Calculations on the reaction N-H* + AlMe2Cl → N-AlMeCl* + CH4 (first ligand exchange) on β-Si₃N₄(0001) terminated with 6.0 NH₂ and 6.0 NH groups per nm² (1.50 nm² cell) with r²SCAN+rVV10 yield a d(Al-N) of the new bond, product of 1.76 Å.